Calculated properties

adsorbate-free Cu(110), removal of one surface atom as Cu(g), 0.72 nm^2 surface supercell | r2SCAN+rVV10 (remark: not checked against measurements; an upper bound) | removal energy (at the easiest site found, with any ligands taken from the surface) 4.51 eV